{"compound": "K2SiS4", "space_group": "C2/m", "method": "r2SCAN+rVV10 shifted to the HSE06 gap", "long-wavelength refractive index": 2.00, "ion-clamped dielectric constant": 4.00, "589 nm refractive index": 2.07, "Δn (long-wavelength limit)": 0.282, "birefringence at 589 nm": 0.332, "Abbe number Vd": 19}
{"compound": "B4Co4NbY", "space_group": "P4/mmm", "method": "r²SCAN", "absorption cross section per particle volume (C_abs/V) for a small sphere immersed in water, 400 to 700 nm [μm²/μm³]": 15, "absorption cross section per particle volume (C_abs/V) for a small sphere immersed in water, 700 to 1350 nm [μm²/μm³]": 5.0}